Simulation summary

Formula & Case & Theory & Remark & Substitutional Zr energy relative to the most stable Zr site there [eV] & Energy difference between the substitutional Zr–vacancy pair on Cu sites and the most stable state of Zr there [eV] \\
\hline
Zr diffusion along the coincidence interface of Cu(111) with N-terminated TiN(111) & matched at 4:3 surface cells, rotated by 30°, TiN strained by -2.4% and -2.4% & r2SCAN & this method missed its lab check; an idealized interface & 0.19 & 0.00 \\